Compound & Space group & Case & Theory & Remark & ΔE$_{f}$ [eV] \\
\hline
perovskite-type ScRh$_{3}$B & - & $\mathrm{Sc_{Rh}}$[0], 40-atom supercell, elemental reference states & PBE & - & 0.39 \\
CuAu-I-type GaSb$_{0.5}$As$_{0.5}$ & - & $\mathrm{As_{Ga}}$[0], 32-atom supercell, elemental reference states & PET-OMat-S (machine-learned potential) & - & 1.39 \\
TlBi$_{2}$ & P6/mmm, No. 191 & $\mathrm{Bi_{Tl}}$[0], 36-site supercell, μ_Bi at the Bi-rich limit & PBE & - & 0.60 \\
GeSi$_{2}$N$_{4}$ & Cc, No. 9 & $\mathrm{V_{N}}$[0] (site 2 of 4), 28-atom supercell, elemental reference states & PBE & doubtful: it includes the strain energy of another functional's geometry & 2.97 \\
MgGeSSe & R3m, No. 160 & $\mathrm{V_{S}}$[0], 28-atom supercell, elemental reference states & PBE & - & 2.52 \\
FeSi-type osmium monosilicide & P2$_{1}$3, No. 198 & $\mathrm{V_{Os}}$[0], 32-site supercell, μ_Si at the Si-rich limit & PBEsol & - & -0.12 \\
TaMoSSe$_{3}$ & P3m1, No. 156 & $\mathrm{S_{Se}}$[0] (site 1 of 3), 24-atom supercell, elemental reference states & PBE+D3(BJ) & - & -0.65 \\
Li$_{2}$CuMoWO$_{8}$ & P1, No. 1 & $\mathrm{V_{Li}}$[0] (site 1 of 2), 26-atom supercell, elemental reference states & PBE & - & 4.43 \\
HfZrTaSe$_{6}$ & - & $\mathrm{V_{Se}}$[0] (next to 2 Hf and 1 Ta) in a sheet, 27-atom supercell, elemental reference states & PET-OMat-S (machine-learned potential) & - & 2.78 \\
Fe$_{3}$Co$_{2}$Ni & Cmmm, No. 65 & $\mathrm{Fe_{Co}}$[0], 24-atom supercell, elemental reference states & PET-OMat-S (machine-learned potential) & - & 0.05 \\
KNaTe & Pnma, No. 62 & $\mathrm{V_{Te}}$[0], 24-atom supercell, elemental reference states & MACE-MPA-0 (machine-learned potential) & - & 3.51 \\
NbWS$_{2}$Se$_{2}$ & P$\bar{6}$m2, No. 187 & $\mathrm{Se_{W}}$[0], 24-atom supercell, elemental reference states & PBE+D3(BJ) & - & 5.12 \\